We ran HSE06 on r2SCAN geometries on Ag migration by the vacancy mechanism in TiC (space group Fm-3m) (on Ti's site, paired with a vacancy of Ti) (remark: not checked against measurements; a lower path may be missing; a hybrid on so coarse a k-mesh is unreliable in a metal; activation energies built on it missed their lab check) and found that its E<sub>m</sub> (3D) is 6.19 eV and its peak energy of the highest impurity–vacancy exchange step, measured from the most strongly bound impurity–vacancy pair is 6.19 eV.
When an O atom (bonded to 2 In and 1 Zn; 3.21 Å from the defect) at interstitial H (charge -1; as H on metal; nearest metals Ga at 1.6 Å, Zn at 3.1 Å, Zn at 3.2 Å, Ga at 3.2 Å and Zn at 3.3 Å) in amorphous InGaZnO4 of low density (5.24 g/cm³) is calculated with r²SCAN (remark: not checked against measurements; a learned potential made the glass; usually not the lowest form at this charge; without the cell's charged background, about 0.2 eV higher per unit of positive charge; with the core hole its sign may differ), the initial-state O 1s core-level binding energy shift relative to the O average in the defect-free film is -0.54 eV and the defect-induced initial-state shift in the O 1s binding energy of the same atom is -0.07 eV.
We ran HSE06-D3(BJ)//r2SCAN+rVV10 on the reaction AlI* + F* + HI(g) → AlI2* + HF(g) at a top Al atom (originally bonded to 2 O and 2 F) on amorphous Al2O3 with 7.2 F per nm² (1.11 nm² cell) (remark: not checked against measurements; a state may be metastable; one patch of a glass that a learned potential made; the surface is metastable, as it has a lower form) and found that its ligand-uptake reaction energy is 0.21 eV.
When platinum replacing gallium in wurtzite GaN (space group P6<sub>3</sub>mc, No. 186) (M<sub>tot</sub> = 3 μ_B at q = 0, M<sub>tot</sub> = 2 μ_B at q = -1) is calculated with HISS (remark: such values missed their lab check), the vertical optical emission energy, conduction band to defect, charge 0 before capture is 0.80 eV, the vertical photoionization energy for electron emission from charge state -1 is 2.00 eV, the vertical emission energy for radiative hole capture at charge state -1 is 2.06 eV and the vertical excitation energy from the VBM to the defect level, initial charge state 0 is 3.26 eV.